In₆N₄PAs (P3m1), neutral V_{In} (site 3 of 6), supercell size: 36 atoms, reference: pure elements
functional: DFT (PBEsol)
defect formation energy: 0.21 eV

LiTbSe₂ (R3̄m), (101̄0) slab, 4.7 Å thick film
functional: DFT (PBEsol)
mean distance to the nearest neighbour: 2.566 Å
distance between the film's outermost nuclei: 7.691 Å
shortest distance between two atoms: 2.461 Å

LuTlS₂ (R3̄m), Cd_{Tl}, 1 in every 7 substituted
functional: DD-RSH-CAM
remark: doubtful: the moment doesn't fit the electron count, so bands are partly filled on this k-mesh
computed widest gap near the Fermi level: 0.586 eV
computed gap between filled and empty levels: 0.000 eV
net spin moment of the cell: 0.750 μB
largest spin moment on one atom: 0.245 μB

La2ZnIn (P4/mmm)
functional: DFT (PBEsol)
bulk modulus: 52 GPa

Na₃CrCl₆ (P3̄1c), Se_{Cl}, 1 in every 24 substituted
functional: r2SCAN meta-GGA
remark: doubtful
computed widest gap near the Fermi level: 0.868 eV
computed gap between filled and empty levels: 0.802 eV

delafossite AgInO2 (R-3m), P substituting for In, 1 in 7
functional: r2SCAN meta-GGA
lattice constant a: 3.204 Å
lattice constant c: 19.28 Å
mean distance from the doped site to its 6 nearest neighbours: 1.760 Å
change in volume per atom: -3.198 %

Pd₂NiSn₄ (R3̄m), (101̄1) slab, 3.6 Å thick film
functional: DFT (PBEsol)
work function: 4.35 eV

BaSrCu₂S₂F₂ (P4mm), neutral V_{F}, 32-atom simulation cell
functional: r2SCAN meta-GGA
largest spin moment on one atom: 0.041 μB

Pt2AgS4 (I41/amd), Cl substituting for S, 1 in 16
functional: r2SCAN meta-GGA
lattice constant c: 10.38 Å
mean distance from the doped site to its 4 nearest neighbours: 2.801 Å
change in volume per atom: 1.248 %

Ag₅Cu₂ (C2/m)
functional: HSE12s
density of states within about 0.4 eV of the Fermi level: 0.239 states/eV per atom

Nb3CoRu2Si3 (Amm2)
functional: mBEEF
density of states within about 0.4 eV of the Fermi level: 0.692 states/eV per atom

ZrPt₆Zn₅ (Cmmm), (010) slab, 6.0 Å thick film
functional: HSE06 hybrid DFT
density of states within about 0.2 eV of the Fermi level: 0.460 states/eV per atom